Simulation summary

## ordered InP₀.₂As₀.₂Sb₀.₆ (Imm2, #44)
optPBE-vdW results
remark: doubtful: it includes the strain energy of another functional's geometry
E_form: -0.1 eV atom⁻¹

## ordered RhAsTe₀.₅Se₀.₅ (P2₁, #4)
AM05 results
remark: doubtful: it includes the strain energy of another functional's geometry
E_form: -0.5 eV atom⁻¹

## Au3 Ti1 Zn3 (R3̄, #148)
LDA results
remark: doubtful: it includes the strain energy of another functional's geometry
E_form: -0.1 eV atom⁻¹

## KInIBr2 (P1)
r2SCAN+D3(BJ) results
E_form: -1.4 eV atom⁻¹

## Al3 Hf3 Ni1 Pt2 (P6̄2m, #189)
PBEsol results
E_form: -0.9 eV atom⁻¹

## Al5 Co3 Ni4 Ti2 (P4mm, #99)
PBEsol results
E_form: -0.6 eV atom⁻¹

## Au1 Cu2 Sn4 (R3̄m, #166)
r²SCAN results
E_form: 0.0 eV atom⁻¹

## Au6 Ba1 Ge1 (R3̄m, #166)
PBEsol results
E_form: -0.3 eV atom⁻¹

## NaMg2AlSe4 (I-42m)
vdW-DF2 results
E_form: -1.3 eV atom⁻¹

## nickel selenide (R3̄m, #166), free-standing 2D crystal, 1-layer slab
OFR2 results
remark: doubtful: it includes the strain energy of another functional's geometry
E_form: -0.3 eV atom⁻¹

## Mo3ReS6Te2 (Pmm2)
rVV10 results
E_form: -0.6 eV atom⁻¹

## δ-Y₄Zr₃O₁₂
r²SCAN results
E_form: -3.8 eV atom⁻¹

## S6 Ti1 Zr2 (C2/m, #12), free-standing 2D crystal, 1-layer slab
rVV10 results
E_form: -1.5 eV atom⁻¹

## La4 Mg4 N4 O3 S1 (Cm, #8)
r²SCAN results
E_form: -1.9 eV atom⁻¹

## Zn2SnGeAs4 (I-4)
SevenNet-0 (machine-learned potential) results
E_form: -0.2 eV atom⁻¹

## C1 N2 Nb1 W2 (Amm2, #38)
PBEsol results
E_form: -0.7 eV atom⁻¹

## ordered PtSn₀.₇₅Ge₀.₂₅Se (P1, #1)
PBEsol results
E_form: -0.6 eV atom⁻¹

## La5 Pt2 (C2/c, #15)
SG4 results
remark: doubtful: it includes the strain energy of another functional's geometry
E_form: -0.6 eV atom⁻¹

## HfTa3V8 (P3m1)
r2SCAN+D3(BJ) results
E_form: -0.1 eV atom⁻¹

## Be1 Li2 Se4 Si1 (I4̄, #82)
HSE06 results
E_form: -1.0 eV atom⁻¹

## CsIn3 (I-4m2)
PET-MAD-S 1.6 (machine-learned potential) results
E_form: -0.3 eV atom⁻¹

## Hf3Sc3Ru4Ga2 (I4/mmm)
rev-vdW-DF2 results
remark: doubtful: it includes the strain energy of another functional's geometry
E_form: -0.7 eV atom⁻¹

## Al1 Ir2 Zn1 (Fm3̄m, #225)
r²SCAN results
E_form: -0.7 eV atom⁻¹

## O16 Pt4 S3 Se1 (Imm2, #44)
HSE06 results
E_form: -0.5 eV atom⁻¹